First-principles data

Compound & Case & Theory & Remark & Initial-state O 1s binding energy relative to the average for oxygen in the defect-free film [eV] & Initial-state O 1s core-level shift (CLS) from the same atom's binding energy in the pristine structure [eV] \\
\hline
low-density amorphous InGaZnO$_{4}$ (4.75 g/cm³) & O atom (bonded to 2 In and 1 Zn; 3.77 Å from the defect) at an O vacancy (charge +2; the missing O was bonded to 1 In, 1 Ga and 1 Zn; nearest metals Ga at 2.1 Å, In at 2.5 Å, Zn at 2.5 Å, In at 3.3 Å and Ga at 3.4 Å) & DFT-r2SCAN & not checked against measurements; a learned potential made the glass; without the cell's charged background, about 0.2 eV higher per unit of positive charge; with the core hole its sign may differ & 0.14 & 0.52 \\